Computed values

Crystal	Symmetry	Method	Result
HfB2O5	P21/c, No. 14	PBE0	calculated band gap 7.06 eV
Pb4Ga4GeS12	P-421c, No. 114	vdW-DF3-opt2	E_f -0.64 eV atom⁻¹